| compound | space group | case | theory | result |
|---|---|---|---|---|
| LiZnP | F-43m | +0.5% uniaxial strain along [001] | PBEsol | lowest zone-center optical phonon frequency (negative if imaginary) 236.4 cm^-1; average electronic part of the relative permittivity 10.01; orientationally averaged refractive index in the long-wavelength limit 3.164 |
| AlBN2 | P-4m2, No. 115 | under biaxial strain of -3.6% in the (001) plane | LDA | lowest zone-center optical phonon frequency (negative if imaginary) 420.4 cm^-1; average electronic part of the relative permittivity 4.808; orientationally averaged refractive index in the long-wavelength limit 2.193; refractive index difference ne − no 0.059 |